Calculated properties

formula; symmetry; case; observed; theory; theoretical band gap [eV]
MgZn5O6; #5; (100) face, 14.5 Å film; -; PBE+D3(BJ); 1.33
zinc-blende InSb; F-43m; (110) surface, 11.6 Å film; bulk InSb (sphalerite, F-43m): band gap 0.18 eV (at Γ); GGA-PBEsol; 0.53